Calculated properties

Compound & System & Theory & Remark & Result \\
\hline
a free-standing (100) film of 2 cation layers cut from cubic (Fm-3m) HfO2 & bare, held to its symmetry & HSE06 on r2SCAN+rVV10 geometries & not checked against measurements; keeps its phase only while its symmetry is held; the k-mesh can miss a band edge & electron affinity (from the bulk band edge, mean of both faces) 4.10 eV \\
unsupported (011) nanosheet comprising 8 cationic layers of m-ZrO$_2$ (P21/c) & H$_2$O uptake: 3 per 38 Å² per face & r2SCAN+rVV10 & not checked against measurements; sensitive to the arrangement of H; the k-mesh can miss a band edge & electron affinity (from the bulk band edge, mean of both faces) 1.84 eV \\
unsupported (010) nanosheet comprising 6 cationic layers of m-Hf$_{0.5}$Zr$_{0.5}$O$_2$ (P21/c) & cations ordered in alternating Hf and Zr planes, 2 NH$_3$ per surface, in-plane cell area 27 Å² & HSE06 on r2SCAN+rVV10 geometries & not checked against measurements; sensitive to the arrangement of H; the k-mesh can miss a band edge & electron affinity (from the bulk band edge, face with the higher vacuum level) 0.11 eV; electron affinity (from the bulk band edge, face with the lower vacuum level) 0.03 eV \\
isolated TiO$_2$(112) slab of 6 cation layers cleaved from bulk anatase (I41/amd) & H$_2$O uptake: 2 per 29 Å² per face & r2SCAN+rVV10 & not checked against measurements; sensitive to the arrangement of H; the k-mesh can miss a band edge & electron affinity (from the bulk band edge, mean of both faces) 4.04 eV \\